Computed values

Compound & Space group & Case & Method & Remark & Result \\
\hline
Al2SeS & P63mc & sheet, 2 layers & PBEsol+D3(BJ) & doubtful & ionization energy 5.85 eV \\
Sn3Si4 & Cm & neutral V_Si (site 8 of 8), simulation box of 42 atoms & r²SCAN & - & near-Fermi-level density of states (DOS, window half-width ≈ 0.4 eV) 0.168 states/eV per atom \\
MoTaNb2S4Se4 & - & freestanding sheet & GGA-PBEsol & doubtful: it includes the strain energy of another functional's geometry & mixing energy relative to isostructural NbMoS2Se2 and NbTaS2Se2 sheets 2.845 meV atom⁻¹ \\
AlGa5P6 & P3m1 & Sn_Ga (site 1 of 5), 20% Sn-doped & PW91 & - & computed electronic gap between occupied and empty levels 0.000 eV \\
stannite GaZn2CuSe4 & - & Hg_Cu, 1 in every 4 substituted & GGA-PBEsol & - & substitutional energy 1.34 eV \\
chalcopyrite CdGeP2(110) surface & - & t_film = 10.1 Å & GGA-PBE & - & ionization energy 5.36 eV \\
Sb2SSeTe & R3m & - & r²SCAN+D3(BJ) & - & a 4.065 Å; unit cell dimension c 29.05 Å; crystallographic density Dx 5.778 g/cm3; average nearest-neighbor distance 2.821 Å; average spacing between neighboring layers 9.684 Å \\
Al5Ni4Co(110) surface & P4/m & t_film = 18.3 Å & GGA-PBE & - & average nearest-neighbor distance 2.464 Å; film thickness (nucleus to nucleus) 17.20 Å; separation of the closest pair of atoms 2.381 Å \\